{"compound": "AlO₅OsSr", "space_group": "C2/c, monoclinic", "method": "HSE06", "theoretical bandgap energy [eV]": 2.50}
{"compound": "BeS₂Zn", "space_group": "I4̄2d, tetragonal", "method": "GW (G0W0@r2SCAN)", "theoretical bandgap energy [eV]": 4.72}
{"compound": "C₁₃H₁₁Cl₂N₃O₃", "space_group": "P2₁, monoclinic", "method": "r2SCAN+rVV10", "theoretical bandgap energy [eV]": 2.22}
{"compound": "AuBr₅K₆", "space_group": "C2/m, monoclinic", "method": "HSE06", "theoretical bandgap energy [eV]": 4.63}